InGeS3 (space group P-31m, trigonal)
functional: ensemble Monte Carlo (on r2SCAN's valleys corrected by HSE06)
electron v_avg from x = 0 to 50 nm under an applied field of 100 kV/cm: 1.99 10⁷ cm/s
electron vd (100 kV/cm): 1.15 10⁷ cm/s

chalcopyrite CuAlSe2
functional: ensemble Monte Carlo (on r2SCAN's valleys corrected by HSE06)
electron v_avg from x = 0 to 50 nm under an applied field of 100 kV/cm: 3.28 10⁷ cm/s
electron vd (100 kV/cm): 1.10 10⁷ cm/s